Computed values

Calculations on RhNaO2 [R3m, rhombohedral] with r²SCAN yield an energy of formation of -1.34 eV/atom.
Calculations on InZnSrSi2 [Imm2, orthorhombic] with PET-OMAD-S (machine-learned potential) yield an energy of formation of -0.20 eV/atom.